theta-Al₂O₃, magnesium replacing aluminum paired with fluorine replacing oxygen, charge +1, spin 1/2, on the O site with 3 Al at a mean 1.83 Å and the Al site with 6 O at a mean 1.93 Å, about C1 symmetry, nucleus: O with 2 Al at 1.73 Å and 1 Mg at 1.93 Å, 2.82 Å from the atom with the most spin by HSE06 (remark: HSE06, which gave the structure, may spread the hole too far) -> ¹⁷O principal hyperfine coupling constant (smallest in magnitude) 0.60 MHz, ¹⁷O A-tensor eigenvalue of intermediate magnitude 0.68 MHz, principal component of A(¹⁷O) with the largest absolute value -15.0 MHz, core-polarisation term of the isotropic ¹⁷O HFCC 4.08 MHz
rutile (TiO₂), molybdenum replacing titanium, charge 0, spin 1, about C2h symmetry, nucleus: O with 3 Ti at 1.94 to 1.97 Å, 5.44 Å from the atom with the most spin, mean of 2 alike by HSE06 -> ¹⁷O principal hyperfine coupling constant (smallest in magnitude) -0.92 MHz, ¹⁷O A-tensor eigenvalue of intermediate magnitude -1.01 MHz, principal component of A(¹⁷O) with the largest absolute value -1.04 MHz, core-polarisation term of the isotropic ¹⁷O HFCC -0.10 MHz
ferroelectric orthorhombic HfO₂, titanium replacing hafnium paired with silicon replacing hafnium, charge -3, spin 3/2, about C1 symmetry, nucleus: O with 1 Si at 1.70 Å and 2 Hf at 2.09 to 2.23 Å, 3.18 Å from the atom with the most spin by HSE06 (remark: a state with opposed spins is lower; the ground state is unsure; the electron may be partly the host's own) -> ¹⁷O principal hyperfine coupling constant (smallest in magnitude) -12.7 MHz, ¹⁷O A-tensor eigenvalue of intermediate magnitude -13.4 MHz, principal component of A(¹⁷O) with the largest absolute value -19.5 MHz, core-polarisation term of the isotropic ¹⁷O HFCC 1.54 MHz
rutile GeO2 (P42/mnm), Ga on Ge's site next to Si on Ge's site, charge 0, spin 1/2, about Cs symmetry, nucleus: O with 3 Ge at 1.86 to 1.92 Å, 2.6 Å from the atom with the most spin, mean of 2 alike by HSE06 -> ¹⁷O principal hyperfine coupling constant (smallest in magnitude) 2.18 MHz, ¹⁷O A-tensor eigenvalue of intermediate magnitude 2.53 MHz, principal component of A(¹⁷O) with the largest absolute value -10.7 MHz, core-polarisation term of the isotropic ¹⁷O HFCC 3.25 MHz
MgO (Fm-3m), Al on Mg's site next to Sc on Mg's site, charge +1, spin 1/2, about C2v symmetry, nucleus: O with 1 Al at 1.96 Å and 5 Mg at 2.10 to 2.23 Å, 4.62 Å from the atom with the most spin, mean of 2 alike by HSE06 -> ¹⁷O principal hyperfine coupling constant (smallest in magnitude) -5.97 MHz, ¹⁷O A-tensor eigenvalue of intermediate magnitude -5.98 MHz, principal component of A(¹⁷O) with the largest absolute value -6.70 MHz, core-polarisation term of the isotropic ¹⁷O HFCC -0.02 MHz
HfZrO4 (Pc), Sc on Hf's site, polar orthorhombic phase, Hf and Zr in alternate (001) planes, charge 0, spin 1/2, about C1 symmetry, nucleus: O with 2 Hf at 2.03 to 2.22 Å and 1 Zr at 2.16 Å, 2.58 Å from the atom with the most spin by HSE06 (remark: a lower, rearranged state exists) -> ¹⁷O principal hyperfine coupling constant (smallest in magnitude) 0.20 MHz, ¹⁷O A-tensor eigenvalue of intermediate magnitude 0.45 MHz, principal component of A(¹⁷O) with the largest absolute value -43.3 MHz, core-polarisation term of the isotropic ¹⁷O HFCC 12.3 MHz
monoclinic ZrO₂, niobium replacing zirconium paired with magnesium replacing zirconium, charge -2, spin 1/2, about C1 symmetry, nucleus: O with 1 Zr at 1.98 Å, 1 Nb at 1.99 Å and 1 Mg at 2.16 Å, 1.99 Å from the atom with the most spin by HSE06 -> ¹⁷O principal hyperfine coupling constant (smallest in magnitude) -4.05 MHz, ¹⁷O A-tensor eigenvalue of intermediate magnitude 7.34 MHz, principal component of A(¹⁷O) with the largest absolute value 8.83 MHz, core-polarisation term of the isotropic ¹⁷O HFCC 1.07 MHz
antiferrodistortive SrTiO₃, zinc replacing titanium, charge -1, spin 1/2, about C1 symmetry, nucleus: O with 2 Ti at 1.89 to 2.08 Å and 3 Sr at 2.70 to 2.79 Å, 5.1 Å from the atom with the most spin by HSE06 (remark: this charge is never the stable one; some of the distortion may be the host's own) -> ¹⁷O principal hyperfine coupling constant (smallest in magnitude) 0.34 MHz, ¹⁷O A-tensor eigenvalue of intermediate magnitude 0.45 MHz, principal component of A(¹⁷O) with the largest absolute value -18.2 MHz, core-polarisation term of the isotropic ¹⁷O HFCC 5.38 MHz
B4 ZnO, nitrogen replacing oxygen paired with copper replacing zinc, charge -1, spin 1/2, about C3v symmetry, nucleus: O with 4 Zn at 1.95 to 2.01 Å, 3.8 Å from the atom with the most spin, mean of 6 alike by HSE06 -> ¹⁷O principal hyperfine coupling constant (smallest in magnitude) 0.71 MHz, ¹⁷O A-tensor eigenvalue of intermediate magnitude 1.11 MHz, principal component of A(¹⁷O) with the largest absolute value 1.18 MHz, core-polarisation term of the isotropic ¹⁷O HFCC -0.07 MHz
α-quartz SiO2 (P3221), Zr on Si's site next to interstitial Cu, charge +2, spin 1/2, about C1 symmetry, nucleus: O with 2 Si at 1.64 to 1.66 Å and 1 Cu at 2.28 Å, 2.28 Å from the atom with the most spin by HSE06 -> ¹⁷O principal hyperfine coupling constant (smallest in magnitude) -10.6 MHz, ¹⁷O A-tensor eigenvalue of intermediate magnitude -10.7 MHz, principal component of A(¹⁷O) with the largest absolute value -26.0 MHz, core-polarisation term of the isotropic ¹⁷O HFCC 3.52 MHz
A-type La₂O₃, germanium replacing lanthanum paired with germanium replacing lanthanum, charge +1, spin 1/2, about C1 symmetry, nucleus: O with 1 Ge at 1.87 Å and 5 La at 2.76 to 3.03 Å, 1.87 Å from the atom with the most spin by HSE06 (remark: this charge is never the stable one) -> ¹⁷O principal hyperfine coupling constant (smallest in magnitude) -26.4 MHz, ¹⁷O A-tensor eigenvalue of intermediate magnitude -26.5 MHz, principal component of A(¹⁷O) with the largest absolute value -93.1 MHz, core-polarisation term of the isotropic ¹⁷O HFCC 18.3 MHz
β-Ga2O3 (C2/m), Ca on Ga's site next to a vacancy of O, charge 0, spin 1/2, on the O site with 3 Ga at a mean 1.91 Å and the Ga site with 6 O at a mean 2.00 Å, about C1 symmetry, nucleus: O with 3 Ga at 1.83 to 1.95 Å, 1.83 Å from the atom with the most spin by HSE06 (remark: this charge is never the stable one) -> ¹⁷O principal hyperfine coupling constant (smallest in magnitude) -38.3 MHz, ¹⁷O A-tensor eigenvalue of intermediate magnitude -38.9 MHz, principal component of A(¹⁷O) with the largest absolute value -71.2 MHz, core-polarisation term of the isotropic ¹⁷O HFCC 8.06 MHz
ZrSiO4 (I41/amd), interstitial H next to interstitial H, charge +1, spin 1/2, about C1 symmetry, nucleus: O with 1 Si at 1.61 Å and 2 Zr at 2.17 to 2.20 Å, 2.17 Å from the atom with the most spin by HSE06 (remark: this charge is never the stable one) -> ¹⁷O principal hyperfine coupling constant (smallest in magnitude) -0.19 MHz, ¹⁷O A-tensor eigenvalue of intermediate magnitude 7.50 MHz, principal component of A(¹⁷O) with the largest absolute value 8.06 MHz, core-polarisation term of the isotropic ¹⁷O HFCC 1.21 MHz
c-BN, oxygen replacing nitrogen paired with carbon replacing nitrogen, charge +1, spin 1/2, about C1 symmetry, nucleus: O with 4 B at 1.61 to 1.67 Å, part of the defect, 2.58 Å from the atom with the most spin by HSE06 -> ¹⁷O principal hyperfine coupling constant (smallest in magnitude) 0.20 MHz, ¹⁷O A-tensor eigenvalue of intermediate magnitude 1.01 MHz, principal component of A(¹⁷O) with the largest absolute value 1.63 MHz, core-polarisation term of the isotropic ¹⁷O HFCC 0.25 MHz